Simulation summary

Ti5 W1 in #38 was studied in r2SCAN, where its density of states within about 0.2 eV of the Fermi energy equals 1.308 states/eV per atom. Within PET-OMat-S (machine-learned potential), Co2 Cu1 Ni1 Sn2 in #71 (remark: without LO-TO splitting) is found to have a maximum zone-center phonon frequency (no LO-TO splitting) of 239 cm-1.